Calculated properties

[a mean-field microkinetic model on optB88-vdW//rev-vdW-DF2 (worse than guessing on published processes)] thermal TiSi2 ALD with TiF4 in the first half-cycle and Si3H8 in the second, on the Si termination of C49-TiSi2(021) (a < c < b), doses: 10 Pa for 2 s then 100 Pa for 10 s, with 5 s purges (remark: this model missed its lab check; some by-products' volatility is assumed; self-limited growth; the amount may depend on the film's assumed reach): net growth per cycle (GPC) of Si at 300 °C = 15 atoms/nm², net growth per cycle (GPC) of Ti at 300 °C = 7.3 atoms/nm², net growth per cycle (GPC) of Si at 400 °C = 12 atoms/nm², net growth per cycle (GPC) of Ti at 400 °C = 6.2 atoms/nm²